First-principles data

The (11-20) surface of rhombohedral Co1 Fe3 Ni1 [R3m, #160] (4.9 Å thin film) was studied in EAM (force field) (remark: not the ground state), where its specific surface energy equals 1.87 J m⁻².

The (100) surface of Rh5Pt2 [I4/mmm] (5.4 Å film) was studied in DFT (r2SCAN) (remark: doubtful: the cells may differ in a second way, such as a distortion that only some of them made, so their differences needn't come from the stated change), where its mean nearest-neighbour distance equals 2.596 Å, its film thickness measured between the outermost atomic centers equals 4.646 Å and its closest atom–atom distance equals 2.488 Å.